Computed values

Within r2SCAN meta-GGA, an O atom (bonded to 3 Ga; 3.95 Å from the defect) at interstitial H (charge -1; as a hydroxyl; nearest metals Zn at 2.4 Å, Ga at 2.5 Å, In at 2.6 Å, Zn at 2.7 Å and Zn at 2.7 Å) in amorphous multicomponent oxide with In, Ga and Zn cations in a mole ratio of 1:4:1 (remark: such values missed their lab check; a learned potential made the glass; it may ionize in a larger cell; metals trap two of the electrons, and in HSE06 such forms are almost never as stable as charge +1) is found to have a ¹⁷O quadrupolar coupling constant C_Q of 4.24 MHz and an EFG asymmetry parameter η of 0.43.